r2SCAN meta-GGA gives vanadium gallium phosphide (V6GaP) (Pm-3) a DOS at the Fermi level of 1.13 per eV per atom.
r2SCAN+rVV10 predicts that lutetium gold telluride (Lu5Au2Te2) (Cmce) has an ε1 at 633 nm of 1.6 and an ε2 at 633 nm of 15.
r2SCAN+rVV10 gives C12H12Br6N6Re (P-1) a mean atoms-in-molecules (AIM) basin volume for Re of 15.1 Å3, a mean atoms-in-molecules (AIM) basin volume for C of 10.3 Å3, a mean atoms-in-molecules (AIM) basin volume for N of 11.9 Å3, a mean atoms-in-molecules (AIM) basin volume for H of 5.2 Å3 and a mean atoms-in-molecules (AIM) basin volume for Br of 36.4 Å3.
r2SCAN meta-GGA predicts that intermetallic SrMgAl2 (Cmcm) has a resistivity × MFP, worst axis of 23.8 ×10⁻¹⁶ Ω m².
r2SCAN+rVV10 predicts that ordered Cs0.5Na0.5InI4 (P-3) has a mean atoms-in-molecules (AIM) basin volume for Cs of 45.0 Å3, a mean atoms-in-molecules (AIM) basin volume for Na of 9.9 Å3, a mean atoms-in-molecules (AIM) basin volume for In of 21.7 Å3 and a mean atoms-in-molecules (AIM) basin volume for I of 52.7 Å3.
r2SCAN meta-GGA gives MnPaP2N6 (C2/c) a ΔEf of -0.96 eV/atom.
r2SCAN+U gives copper chromium fluoride (CuCrF5) (C2/m) a nearest-neighbour Cu–F distance of 1.86 Å and a nearest-neighbour Cr–F distance of 1.90 Å.
r2SCAN meta-GGA gives LaTiPt2Cu (I-4m2) a nearest-neighbour Pt–Cu distance of 2.60 Å, a nearest-neighbour Ti–Pt distance of 2.60 Å and a nearest-neighbour La–Pt distance of 3.13 Å.
r2SCAN meta-GGA predicts that TiPt9In2 (P4/mmm) has an imaginary part of the dielectric constant due to interband transitions at 0.5 eV of 30, an imaginary part of the dielectric constant due to interband transitions at 0.75 eV of 41, an imaginary part of the dielectric constant due to interband transitions at 1 eV of 35, an imaginary part of the dielectric constant due to interband transitions at 1.25 eV of 36, an imaginary part of the dielectric constant due to interband transitions at 1.5 eV of 40 and an imaginary part of the dielectric constant due to interband transitions at 2 eV of 43.
r2SCAN meta-GGA gives intermetallic Hf4Zn3Ga (Pmmm) a free-carrier plasma energy without interband screening of 3.35 eV, a lowest of the three principal unscreened plasma energies of 2.91 eV, a lowest plasmon energy of 16.19 eV, a total solar absorptance of an opaque surface of 43 %, a T_lum (film thickness 10 nm) of 25 % and an energy width ΔE of the hyperbolic window of 0.00 eV.
r2SCAN meta-GGA predicts that Ca3Pt2Zn4 (C2/m) has a per-atom electron population of the occupied Pt(5d) states of 9.5, an occupied Pt 5d band center relative to the Fermi level of -3.06 eV, a per-atom electron population of the occupied Zn(3d) states of 10 and an occupied Zn 3d band center relative to the Fermi level of -7.38 eV.
r2SCAN meta-GGA predicts that intermetallic BaIn (I4/mmm) has a mean atoms-in-molecules (AIM) basin volume for Ba of 31.7 Å3 and a mean atoms-in-molecules (AIM) basin volume for In of 43.4 Å3.